Calculated properties

Task: estimate the GGA-PBEsol result for ZrAuAl (space group F-43m, no. 216).
Answer: volume per atom 20.4 Å³/atom

Task: estimate the HSE result for the (010) surface plane of Ca3YHf2As6 (space group C2/m, no. 12) (11.9 Å thick).
Answer: WF 4.70 eV

Q: What does r²SCAN give for the (010) surface plane of Bi2InSbTe6 (space group Imm2, no. 44) (9.5 Å thick) (remark: doubtful: the cells may differ in a second way, such as a distortion that only some of them made, so their differences needn't come from the stated change)?
A: The WF is 4.26 eV.

Q: What does r2SCAN+SOC give for Pt3Al (space group Pm-3m, no. 221)?
A: The average DOS within approximately ±0.4 eV of the Fermi level is 0.567 states/eV per atom.

Task: estimate the LDA result for A15 niobium stannide.
Answer: average DOS within approximately ±0.4 eV of the Fermi level 1.196 states/eV per atom

Q: What does GGA-PBEsol give for a (110) film of Sr2PdAg (thickness ~13 Å, Au replacing the outermost Ag atoms)?
A: The average nearest-neighbor distance is 3.109 Å, the thickness between the outermost atoms is 10.83 Å and the distance from a substituted site to the nearest host atom in the film is 3.078 Å.

Q: What does GGA-PBEsol give for the (010) surface plane of orthorhombic iron tetraboride (7.9 Å thick)?
A: The magnetic moment per atom is 0.05 μB/atom.

Q: What does r2SCAN+SOC give for an indium-on-zinc substitution (7-fold site) in La2Zn6Ge3 (space group P-62m, no. 189) (sublattice concentration 1/18) (remark: doubtful: it includes the strain energy of another functional's geometry)?
A: The substitutional energy is 0.57 eV.

Q: What does HSE give for Pt3SSe2Te3 (space group Cm, no. 8)?
A: The calculated electronic band gap is 0.00 eV.

Task: estimate the SCAN result for Ag6AsPSe8 (space group Pm).
Answer: average electron effective mass 0.15 m0

Q: What does PET-OMat-S+D3(BJ) (machine-learned potential) give for Sn substituting for Bi in a sheet of SiBiTe3 (1 in 6)?
A: The substitutional energy is 0.05 eV.

Q: What does LDA give for a silicon-on-phosphorus substitution (site 1 of 4) in Ga5AlP4As2 (space group Pm, no. 6) (sublattice concentration 1/8) (remark: doubtful: it includes the strain energy of another functional's geometry)?
A: The substitutional energy is 1.68 eV.